DFT results

When hexagonal UCuSn (space group P6_3/mmc) is calculated with DFT (PBEsol), the ΔEf is 0.00 eV atom⁻¹.
We ran HSE06 hybrid DFT on RuCoCuGa (space group P4mm) and found that its magnetic moment per atom is 0.71 Bohr magnetons per atom.
We ran SevenNet-0 (machine-learned potential) on hexagonal CaRu2Ni3 (space group P6/mmm) and found that its ΔEf is 0.07 eV atom⁻¹.
We ran DFT (PBEsol) on monoclinic Nb2V2Pt (space group P2/m) (1:1 superlattice) and found that its ΔEf is -0.18 eV atom⁻¹.